First-principles data

DD-PBE0 on HSE06 geometries run on 2H-AlN, Al-site Tc (Tc_{Al}), charge +1, spin 1/2, about Cs symmetry, nucleus: Al with 4 N at 1.87 to 1.91 Å, 3.16 Å from the atom with the most spin, mean of 2 alike (remark: the isotropic part lacks core polarization) finished: isotropic ²⁷Al HFCC = 15.7 MHz, ²⁷Al dipolar hyperfine coupling b (A∥ = a_iso + 2b) = 1.73 MHz